Calculated properties

We ran PBEsol on S at the Σ27 (115)[1-10] symmetric tilt grain boundary in fcc Cu (1.0 solute atoms per nm²) (remark: the same calculation in r2SCAN missed its lab check; may depend on the cell's size) and found that its minimum segregation energy over all sites, relative to the most stable bulk Cu site (negative if bound) is -0.33 eV.